formula & space group & case & functional & result \\
\hline
trigonal Al$_{6}$P$_{3}$AsSb$_{2}$ & No. 156 & on the lattice of Ga6P3AsSb2 & optB86b-vdW & calculated energy gap 0.3 eV \\
monoclinic In$_{2}$SnGeBi$_{2}$ & No. 6 & - & DFT (PBEsol) & electronic DOS in a window of about ±0.4 eV centered on the Fermi energy 0.532 states/eV per atom; largest normal-mode wavenumber at the simulation cell's Brillouin-zone center 113.7 cm^-1; mixing energy relative to InSnBi and InGeBi in the I4mm structure 14.54 meV atom⁻¹ \\